Simulation summary

crystal & case & functional & remark & result \\
\hline
a free-standing (001) film of 6 cation layers cut from antipolar orthorhombic (Pbca) ZrO2 & indexed on a 10.1 × 5.3 × 5.1 Å cell, with 2 H2O taken up on each face per 53 Å² cell & r2SCAN+rVV10 & the same calculation in HSE06 missed its lab check; sensitive to the arrangement of H; the k-mesh can miss a band edge & ionisation energy (from the bulk band edge, mean of both faces) 6.45 eV \\
amorphous InGaZnO4 & In atom (bonded to 5 O; 3.69 Å from the defect) at interstitial H (charge -1; as H on metal; nearest metals Ga at 1.6 Å, Zn at 2.0 Å, Ga at 2.8 Å, In at 3.0 Å and Ga at 3.3 Å) & LAK on r2SCAN geometries & such values missed their lab check, which had only other elements; a learned potential made the glass; usually not the lowest form at this charge; includes a lasting rearrangement of the glass & quadrupole coupling C_Q of ¹¹⁵In -162 MHz \\
reaction Ru(tmm)(CO)3* + O* → Ru(CH2C(CH)CH2)(CO)3* + OH* on Ru(10-11) & tmm: trimethylenemethane & harmonic transition-state theory on r2SCAN+rVV10//rev-vdW-DF2 & the same calculation in rev-vdW-DF2 missed its lab check on barriers & log10 of the forward rate constant in s⁻¹ (200 °C, per site at unit coverages) -0.4; log10 of the forward rate constant in s⁻¹ (300 °C, per site at unit coverages) 2.0; log10 of the forward rate constant in s⁻¹ (400 °C, per site at unit coverages) 3.7; log10 of the backward rate constant in s⁻¹ (300 °C, per site at unit coverages) -0.5 \\
amorphous TiSi2O6 & over 5 cells of 108 atoms & r2SCAN+rVV10 & a learned potential made the glass & calculated median gap at Γ with tail states 3.71 eV \\